Simulation summary

| compound | symmetry | case | theory | electronic density of states near the Fermi level (within about 0.2 eV) [states/eV per atom] |
|---|---|---|---|---|
| C54 titanium disilicide(110) surface | Fddd | slab thickness = 8.2 Å | r2SCAN+D3(BJ) | 0.539 |